At the LAK level, a neutral Zn vacancy (site 1 of 2) in ordered Mg$_{0.2}$Zn$_{0.8}$O (#44) (30-atom supercell, elemental reference states) (remark: doubtful: it includes the strain energy of another functional's geometry) shows a defect formation energy of 6.4 eV.
According to PBEsol, Al substituting for Si in 2H-SiC (P63mc) (under -0.75% of biaxial strain in the (0001) plane, 1 in 18) has a lattice parameter a of 3.052 Å, a cell length c of 5.085 Å, a ⟨d⟩ from the doped site to its 4 NNs of 1.971 Å and a per-atom volume change ΔV/V$_0$ of 0.569 %.
According to PBE, a neutral native In interstitial in cesium silver indium chloride double perovskite (30-atom supercell, elemental reference states) (remark: doubtful: it includes the strain energy of another functional's geometry) has a defect formation energy of 2.4 eV.
At the AM05 level, Zn$_4$HgSe$_4$Te (#44) shows a harmonic average of the effective mass of holes over crystal directions of 0.152 mₑ.
At the r2SCAN level, a (1 0 0) slab of ThSbTe (#129) (6.6 Å thin film) shows a work function Φ of 3.7 eV.
According to PBEsol, Sn$_3$ZrC$_4$ (#215) has a conduction-band effective mass of 0.39 mₑ.
According to PBEsol+D3, Pb substituting for Ge in a sheet of GeS (1 in 16) (remark: doubtful) has an ionization energy of 5.1 eV.
According to PBEsol, C15 Ir$_2$Sc (#227) has a mean density of states in a window of roughly ±0.4 eV centred on E$_F$ of 0.790 states/eV per atom.